According to r2SCAN, tetragonal strontium palladium tin arsenide (SrPd2SnAs) (P4/nmm, No. 129) has a Re ε_r at 633 nm wavelength of -7.4 and an absorptive part ε_2 of the complex permittivity for 633 nm light of 9.9.

According to r2SCAN, orthorhombic BaCaCuGe2Si (Fmmm, No. 69) has a nearest-neighbour Cu–Si distance of 2.25 Å, a nearest-neighbour Cu–Ge distance of 2.39 Å, a nearest-neighbour Ca–Ge distance of 3.30 Å and a nearest-neighbour Ba–Ge distance of 3.41 Å.

According to r2SCAN, orthorhombic scandium silicide (Sc3Si5) (Fdd2, No. 43) has a Sc 3d electron count per atom (filled states) of 2.1, a band center ε_3d − E_F of occupied Sc states of -2.22 eV, a Si 3p electron count per atom (filled states) of 3.0 and a band center ε_3p − E_F of occupied Si states of -3.84 eV.

At the r2SCAN level, rhombohedral LiGaGeO4 (R-3, No. 148) shows an average Bader charge of Li of 0.90 e, an average Bader charge of Ga of 1.96 e, an average Bader charge of Ge of 2.50 e and an average Bader charge of O of -1.34 e.

According to r2SCAN, orthorhombic yttrium tungsten nitride (YWN3) (Cmcm, No. 63) has a K/G of 2.02, a longitudinal sound velocity v_L of 5.81 km s⁻¹, a transverse sound velocity of 3.17 km s⁻¹, an average sound velocity of 3.54 km s⁻¹, a Debye temperature of 441 K and a theoretical minimum κ_L of 1.2 W/m-K.

At the r2SCAN level, orthorhombic Ca-Rh-In compound CaRh2In5 (Immm, No. 71) shows a lightness in the CIE L*a*b* color space of 82, a CIELAB a* (+ red, − green) of -1, a CIELAB b* (+ yellow, − blue) of 13 and a chroma C* of 13.

According to r2SCAN, tetragonal Ir-Ag-In compound IrAgIn4 (I4/mcm, No. 140) has a Fermi-level DOS projected onto Ir 5d orbitals (per eV per Ir atom) of 0.62, a Fermi-level DOS projected onto Ag 4d orbitals (per eV per Ag atom) of 0.081, a Fermi-level DOS projected onto In 5s orbitals (per eV per In atom) of 0.11 and a Fermi-level DOS projected onto In 5p orbitals (per eV per In atom) of 0.40.

According to r2SCAN, orthorhombic Ca6Si2Bi (Immm, No. 71) has a N(E_F) of 0.36 per eV per atom.